Simulation summary

HSE06 run on 4H-SiC in P6_3mc, complex of chlorine on the carbon site and gallium on the silicon site, 4H polytype, charge +1, spin 1/2, on the hexagonal site of C and the hexagonal site of Si, about Cs symmetry, nucleus: Cl with 3 Si at 2.22 to 2.47 Å and 1 Ga at 2.36 Å, part of the defect, 2.47 Å from the atom with the most spin finished: net spin within the atom's Voronoi cell = 0.021 electrons, s-projected spin magnetization within the atom's PAW sphere = 0.007 electrons, l = 1 component of the spin population in the atom's PAW sphere = 0.005 electrons, atomic d spin population ρ_d (PAW sphere) = 0.003 electrons
HSE06 run on monoclinic HfO2 in P21/c, Ca on Hf's site next to interstitial Cu, charge +2, spin 1/2, about C1 symmetry, nucleus: Hf with 7 O at 2.07 to 2.18 Å, 2.07 Å from the atom with the most spin finished: net spin within the atom's Voronoi cell = -0.019 electrons, s-projected spin magnetization within the atom's PAW sphere = -0.001 electrons, l = 1 component of the spin population in the atom's PAW sphere = -0.001 electrons, atomic d spin population ρ_d (PAW sphere) = -0.019 electrons
r2SCAN on HSE06 geometries run on Si, complex of a substitutional indium atom and a chromium interstitial defect, charge +1, spin 2, about Cs symmetry, nucleus: Si with 3 Si at 2.34 to 2.37 Å, 1 In at 2.58 Å and 1 Cr at 2.85 Å, 2.85 Å from the atom with the most spin finished: net spin within the atom's Voronoi cell = 0.058 electrons